First-principles data

DFT-r2SCAN run on a-InGaZnO (In:Ga:Zn = 1:1:2), In atom (neighbours O at 2.02, 2.06 and 2.06 Å; H at 1.79 Å; nearest metal Ga at 3.16 Å; 1.79 Å from the defect) at an O vacancy holding two H (charge 0; as two H on metals; the missing O was bonded to 1 In, 1 Ga and 2 Zn; nearest metals In at 1.9 Å, Zn at 2.4 Å, Zn at 2.4 Å, Ga at 2.7 Å and Zn at 3.4 Å) (remark: such values missed their lab check, which had only other elements; a learned potential made the glass; includes a lasting rearrangement of the glass) finished: ¹¹⁵In quadrupolar coupling constant C_Q = -193 MHz, η (EFG) = 0.77
r²SCAN+rVV10 run on GaN (wurtzite), Sc content 25% of cation sites, (0001) film at +3% biaxial strain, one quasi-random Ga36Sc12N48 cell (remark: not checked against measurements) finished: square of the thickness-mode electromechanical coupling factor k_t = 17.3 %
scalar-relativistic r²SCAN run on B + Xe system (two neutral atoms in free space), lowest electronic state found, spin-unrestricted finished: N_α − N_β at R = 0.45 Å = 3, N_α − N_β at R = 0.5 Å = 3, N_α − N_β at R = 0.6 Å = 3, N_α − N_β at R = 0.7 Å = 3, N_α − N_β at R = 0.8 Å = 3, N_α − N_β at R = 0.9 Å = 3
DFT-r2SCAN run on a-In-Si-O with an In:Si atomic ratio of 5:1 (remark: a learned potential made the glass; not checked against measurements) finished: fraction of Si atoms with coordination number 4 = 100 %